{"formula": "orthorhombic Sn₃Ge₃Se₃TeS₂", "sg": "Amm2", "xc": "r2SCAN", "remark": "doubtful: it includes the strain energy of another functional's geometry", "energy of mixing from SnGeSeTe and SnGeSeS in the Amm2 structure [meV/atom]": 6.593}